With harmonic transition-state theory on RPBE//rev-vdW-DF2, we obtain for the reaction Ru(EtCp)2* → Ru(EtCp)* + (EtCp)* on Ru(10-15) precovered with 11.8 H per nm² (periodic surface cell of 1.69 square nanometres) (remark: an adsorbate's ring lies on the surface, and has nearly left its metal; an adsorbed state may be short-lived; may be too fast, as any rise to the separated fragments isn't counted; the reactant is unbound in this method, so this means little) a log10(k_f/s⁻¹) at 200 °C of 7.4, a log10(k_f/s⁻¹) at 300 °C of 8.4 and a log10(k_f/s⁻¹) at 400 °C of 9.1.
With r²SCAN+rVV10, we obtain for the band of the O-H stretch of hydrogen-bonded OH bonded to Si (2 modes per cell) at the reacting site after the step O-MoCl4* + N2H4 → O-MoCl3(NHNH2)* + HCl (earlier: MoCl5 binds at O-H and loses Cl as HCl) on α-cristobalite SiO₂(101) with a single-silanol density of 4.9 nm⁻² (slab model with a cell area of 1.6 nm²) (remark: such values missed their lab check in r2SCAN+rVV10; the product may have lower forms) a ν̃_harm of the band's lowest-wavenumber component of 3561 1/cm and a highest harmonic normal-mode frequency within the band of 3584 1/cm.